Simulation summary

compound	symmetry	method	remark	ΔE relative to I4/mcm [meV/atom]
1T-SnSe2	P-3m1	RPA@r2SCAN	-	-187.7
ordered In0.5Al0.5S	I-42d	OFR2	doubtful: it includes the strain energy of another functional's geometry	131.6
Ca2Ag	Pnma	BLYP	doubtful: it includes the strain energy of another functional's geometry	34.17